Simulation summary

| formula | space group | case | theory | remark | result |
|---|---|---|---|---|---|
| Ag₆Ga₄Al₂Se₅S₇ | P1, #1 | - | HSE06 | - | calculated energy gap 2.23 eV |
| Cu2ZrSTe2 | C2/m | - | MS0 | - | effective mass of electrons 0.96 m0 |
| (101̄0) Ti₅Ni₇ surface | P3̄m1, #164 | slab thickness = 12.4 Å | r²SCAN+rVV10 | - | calculated energy gap 0.00 eV |
| Ti3AsSe3 | P63/m | (0001) surface, 8.8 Å film | rMS-RPBEl | - | E_vac − EF 4.30 eV |
| (101̄0) Mn₃Cu₄Ge₂ surface | P6̄2m, #189 | slab thickness = 6.0 Å | SevenNet-0 (machine-learned potential) | - | γ_surf 1.05 J m⁻² |
| Ti₂ZrMoSe₈ | C2/m, #12 | atomically thin sheet, 1 monolayer | HSEsol | - | highest spin magnetic moment among all atomic sites 1.818 μ_B |
| Nb5Te | Cmmm | neutral Te vacancy, 24-atom cell | r2SCAN | - | avg. 1NN radial relaxation around the defect (+ outward, − inward) -0.051 angstrom; largest displacement magnitude among host-lattice atoms 0.144 angstrom |
| LaY₂Pd₉ | P4/mmm, #123 | Y-site Sc, 1 of 4 replaced | PET-OMAD-S (machine-learned potential) | - | ΔE_sub 0.08 eV |
| NbMoAg₂Al₄ | Pmm2, #25 | neutral antisite Mo on the Al sublattice (site 4 of 4), 32-atom simulation cell, with respect to the elemental phases | HSE06 | doubtful: it includes the strain energy of another functional's geometry | formation energy E_f 0.33 eV |
| Mg4RhCu | I422 | (100) surface, 12.6 Å film | r2SCAN | - | electronic DOS in a window of about ±0.2 eV centered on the Fermi energy 0.419 states/eV per atom |
| MoSTe | Pmmn, #59 | - | HSE06+D3 | - | lattice parameter along the a axis 3.309 angstrom; b 13.67 angstrom; unit-cell parameter c 5.694 angstrom; ρ 6.592 g/cm³; ⟨dNN⟩ 2.483 angstrom; mean layer spacing 6.836 angstrom |
| (001) PtCu₄ surface | I4/m, #87 | slab thickness = 3.7 Å | r²SCAN+SOC | - | γ_surf 1.80 J m⁻² |